First-principles data

formula; theory; remark; result
+2%-strained aluminum (111) surface with adsorbed O atoms; the mean of r2SCAN and BEEF-vdW; -; "O chemisorption energy at 1/4 ML -4.50 eV; O adsorption energy (θ = 1/4 → 1/2 ML) -4.96 eV; incremental adsorption energy of O from 1/2 to 1 ML coverage -5.21 eV; work-function change Δφ at 1/4 monolayer -0.12 eV; perpendicular stretch frequency ν_⊥ of O adatoms at 1/4 ML 372 cm-1; ΔE_swap of the top two layers with O adsorbed 0.00 eV atom⁻¹"
single Na hop via Si⁰-Si²⁺-O (Si(001)/SiO2 interface, model A, entry no. 12, r(Si-Si) = 2.33 Å, θ(Si-O-Si) = 138°, strain ε = +4.0%); PET-MAD (a learned potential); -; "energy after the jump minus energy before -1.89 eV; diffusion barrier 0.651 eV"
a-Ti0.50(Si,Ge)0.50/Si0.5Ge0.5 contact sample 16 with interstitial B in the film (site 3, neighbors: 3 Ti, 4 Ge, 1 Si); a tunnelling model on r2SCAN (our DFT code, unrelaxed); -; log10 of the specific contact resistivity in Ω·cm² -9.18
Σ11(113) grain boundary in rhodium with phosphorus occupying interstitial position 2; PET-MAD (a learned potential); -; "ΔE_seg per defect -0.926 eV; γ_GB -0.808 J/m²; excess volume ΔV/A 1.17 Å"
Se for Si in plane 2 (site 1, with 4 Si as neighbours) at a contact of amorphous Ti0.50Si0.50 on Si, sample 14; r2SCAN (VASP, relaxed); -; "energy change on segregation from the bulk -1.45 eV; electron barrier height shift -0.0625 eV; V_doped − V_undoped -3.22 Å³"
O2/W(110) system at 1/2 ML O precoverage and +2% applied strain; PET-MAD (a learned potential); -; "O2 dissociation activation energy E_a 0.00 eV; dissociative adsorption energy of O2 -8.79 eV"
(11-21) grain boundary in Ru with interstitial C at site 1; PET-MAD (a learned potential); -; "ΔE_seg per defect -0.276 eV; excess volume ΔV/A 0.305 Å"
chemisorbed oxygen on Re/Al(111) capped with one monolayer of Al; HSE06 (our DFT code, free layers: 2, k points: 12, layers: 4); may be unconverged; work-function change Δφ at 1/4 monolayer 0.61 eV
P diffusion via the C–O–Si⁴⁺ path at a +2.2%-strained Si(110)/SiO2 interface (model A, C on a Si³⁺ site, across site 19, ∠Si–O–Si = 143°); r2SCAN (VASP, relaxed, test path: True); -; "energy after the jump minus energy before 0.873 eV; diffusion barrier 1.68 eV"
Si hopping along Si³⁺-O-Si⁴⁺ at a Si(110)/SiO2 interface, model D (across 7: Si-O-Si 127°) at -3.0% strain; HSE06 (CP2K, on relaxed structures); -; "energy after the jump minus energy before -0.566 eV; diffusion barrier 0 eV"
+6%-strained ruthenium (0001) surface with adsorbed O atoms; HSE06 (our DFT code); -; "O chemisorption energy at 1/4 ML -3.08 eV; O adsorption energy (θ = 1/4 → 1/2 ML) -2.19 eV; incremental adsorption energy of O from 1/2 to 1 ML coverage -2.01 eV; work-function change Δφ at 1/4 monolayer 0.37 eV"
Σ11(113) grain boundary in Co with N at interstitial site 1 (2-fold supercell); r2SCAN (our DFT code, relaxing); -; "ΔE_seg per defect -0.652 eV; γ_GB 0.0425 J/m²; excess volume ΔV/A 0.220 Å; area-specific resistance (ASR) 0.6628 fΩ m²"
Σ5(210) rhodium grain boundary with co-segregated interstitial sulfur (site 1) and interstitial fluorine (site 2); r2SCAN (CP2K, on a learned potential's structure); -; area-specific resistance (ASR) 0.8636 fΩ m²
substitutional In on Si site 1 of plane 2, with 4 Si nearest neighbors, in sample 8 of an amorphous Ti0.50Si0.50 contact to Si; PET-MAD (a learned potential, unrelaxed); -; energy change on segregation from the bulk 0.196 eV
(11-23) grain boundary in Ru with interstitial S at site 3; r2SCAN; -; "ΔE_seg per defect -2.34 eV; γ_GB 0.51 J/m²; excess volume ΔV/A 0.611 Å; area-specific resistance (ASR) 0.7107 fΩ m²"
a Σ11(113) grain boundary in Cu with C in hole 1, in a 2-fold cell; PET-MAD (a learned potential); -; "ΔE_seg per defect -0.676 eV; excess volume ΔV/A 0.264 Å"
a-Ti0.50(Si,Ge)0.50/Si0.5Ge0.5 (contact sample 4, dopant: In on Ge, plane 4, site 3, NN: 1 Ge, 3 Si); r2SCAN; -; "V_doped − V_undoped 3.94 Å³; energy change remaining after removal of the dopant 0.00054 eV; magnitude of the volume change remaining once the dopant is removed 0.46 Å³"
Σ17(410) grain boundary in Mo, second form, with S for its roomy atom and C for its tight atom; PET-MAD (a learned potential); -; "ΔE_seg per defect -1.87 eV; excess volume ΔV/A 0.660 Å"
Cu Σ11(113) grain boundary with S at interstitial site 2 and O substituted at the tight site (2-fold supercell); LDA (SIESTA, on a learned potential's structure, single-ζ); -; area-specific resistance (ASR) 1.548 fΩ m²
O/Pt(1 ML)/Ru(0001) (3 L O2 dosed at 400 K); kinetic Monte Carlo on the mean of r2SCAN and BEEF-vdW; -; surface coverage of O atoms 0.00 ML
substitutional P on Si site 3 of plane 3, with 4 Si nearest neighbors, in sample 2 of an amorphous Co0.50Si0.50 contact to Si; r2SCAN (our DFT code, on VASP's structure); -; "energy change on segregation from the bulk -0.653 eV; electron barrier height shift -0.582 eV"
insertion of AlCl into the H3CH2Si–OH bond; CCSD(T) (PySCF, jul-cc-pV(D+d)Z); -; "binding energy (BE) of the intermediate complex 34.40 kJ/mol; insertion barrier ΔE‡ 54.01 kJ/mol; reaction energy ΔE -102.33 kJ/mol"
As for Ge in plane 1 (site 2, with 2 Ge and 2 Si as neighbours) at a contact of amorphous Ti0.50(Si,Ge)0.50 on Si0.5Ge0.5, sample 7; a tunnelling model on HSE06 with spin–orbit coupling; -; log10 of the specific contact resistivity in Ω·cm² -9.29
sulfur dopant replacing germanium at site 7 of atomic plane 3 (coordinated by 2 Ge and 2 Si) at the interface between Si0.5Ge0.5 and amorphous Ti0.50(Si,Ge)0.50, wide sample 1; r2SCAN (VASP, relaxed, force limit: 0.01); -; "energy change on segregation from the bulk -1.64 eV; electron barrier height shift -0.377 eV; V_doped − V_undoped 2.26 Å³"
O2 on a Pd monolayer on Re(0001) with 1/4 ML of preadsorbed O; PET-MAD (a learned potential); -; "O2 dissociation activation energy E_a 0.00 eV; dissociative adsorption energy of O2 -1.85 eV"
Si(110)/SiO2 interface structure D with F moving along Si³⁺-O-Si³⁺ (across site 13, θ(Si-O-Si) = 137°); HSE06 (CP2K, on relaxed structures); -; "E_f (relative to the atom in c-Si) -2.31 eV; diffusion barrier 2.95 eV"
antimony atom replacing silicon at site 5 of layer 1, next to 4 Ti and 2 Si atoms, in wide sample 4 of an amorphous Ti0.50(Si,Ge)0.50 contact to Si0.5Ge0.5; r2SCAN; -; "V_doped − V_undoped 12.4 Å³; energy change remaining after removal of the dopant 0.0019 eV; magnitude of the volume change remaining once the dopant is removed 0.067 Å³"
Sn substituting for Si on the film side of the interface between Si and amorphous Ti0.62Si0.38 (sample 1, site 15, coordinated by 7 Ti and 1 Si); PET-MAD (a learned potential, unrelaxed); -; energy change on segregation from the bulk 0.964 eV
Σ9(114) grain boundary in W, second form, with B in hole 1 and C in hole 3; PET-MAD (a learned potential); -; "ΔE_seg per defect -3.03 eV; γ_GB 0.547 J/m²; excess volume ΔV/A 0.482 Å"
substitutional B on Si site 1 of plane 3, with 4 Si nearest neighbors, in sample 1 of an amorphous Ni0.50Si0.50 contact to Si; r2SCAN (our DFT code, unrelaxed); -; "energy change on segregation from the bulk -0.447 eV; electron barrier height shift 0.396 eV"
a Σ17(530) grain boundary in Mo with O in hole 3; LDA (SIESTA, unrelaxed, minimal basis); -; area-specific resistance (ASR) 0.6165 fΩ m²
P hopping along Si¹⁺-O-Si²⁺ at a rough Si(001)/SiO2 interface (across 19: Si-O-Si 146°); PET-MAD (a learned potential); -; "energy after the jump minus energy before 0.607 eV; diffusion barrier 0.629 eV"